| compound | system | method | remark | minimum energy thermochemically required for the reaction at 0 K [eV] |
|---|---|---|---|---|
| gas-phase dissociative ionization e⁻ + Mo(vtms)(CO)5 → Mo(CO)5⁺ + SiMe3(vinyl) + 2 e⁻ | vtms: vinyltrimethylsilane | PBE0-D3(BJ)//ωB97X-D3(BJ) | not checked against measurements | 9.55 |
| gas-phase dissociative ionization e⁻ + Ni(MeCp)F → NiF⁺ + MeCp + 2 e⁻ | - | CCSD(T)//ωB97X-D3(BJ) | not checked against measurements | 13.21 |
| MoCl$_{4}$(NiPr$_{2}$) + Cl⁺ + 2e⁻ channel in the electron ionization of gas-phase MoCl$_{5}$(NiPr$_{2}$) | - | ωB97M-V//ωB97X-D3(BJ) | not checked against measurements; spin-contaminated | 13.88 |
| gas-phase ion-pair formation e⁻ + Hdmamp → CH2NMe2⁺ + (CH3)2COH⁻ + e⁻ | parent molecule: 1-dimethylamino-2-methyl-2-propanol | CCSD(T)//ωB97X-D3(BJ) | not checked against measurements | 8.78 |
| process e⁻ + W(CO)$_{3}$(NH$_{3}$) → W(CO)$_{3}$⁻ + NH$_{3}$ (DEA, gas phase) | - | CCSD(T)//ωB97X-D3(BJ) | not checked against measurements | -0.27 |
| gas-phase dissociative ionization e⁻ + SiCl3(StBu) → SiCl2(StBu)⁺ + Cl + 2 e⁻ | - | CCSD(T)//ωB97X-D3(BJ) | not checked against measurements | 11.45 |
| gas-phase dissociative ionization e⁻ + Ti(NMe2)(OH) → Ti(OH) + NMe2⁺ (rearranged) + 2 e⁻ | - | CCSD(T)//ωB97X-D3(BJ) | not checked against measurements; a ground state's spin is unsure | 9.63 |
| the gas-phase dissociative ionization e⁻ + GaCl2(iPr-amd) → GaCl(iPr-amd) + Cl⁺ + 2 e⁻ | iPr-amd: N,N'-diisopropylacetamidinato | PBE0-D3(BJ)//ωB97X-D3(BJ) | not checked against measurements | 17.48 |
| electron-induced cleavage of a free WOCl$_{4}$(OH$_{2}$) molecule into neutral WOCl$_{4}$, the H$_{2}$O⁺ fragment ion and 2 outgoing electrons | - | CCSD(T)//ωB97X-D3(BJ) | not checked against measurements; some of this molecule's thresholds have a large triples correction | 13.15 |
| gas-phase ion-pair formation e⁻ + Sn(OH)(Me-amd) → Sn(Me-amd)⁺ + OH⁻ + e⁻ | Me-amd: N,N'-dimethylacetamidinato | CCSD(T)//ωB97X-D3(BJ) | not checked against measurements | 7.84 |
| the gas-phase dissociative electron attachment e⁻ + LaCl2(NHtBu) → LaCl(NHtBu) + Cl⁻ | - | PBE0-D3(BJ)//ωB97X-D3(BJ) | not checked against measurements | 1.75 |
| gas-phase dissociative ionization e⁻ + BMe2(hfac) → BMe2 + hfac⁺ (rearranged) + 2 e⁻ | hfac: hexafluoroacetylacetonato | PBE0-D3(BJ)//ωB97X-D3(BJ) | not checked against measurements | 15.56 |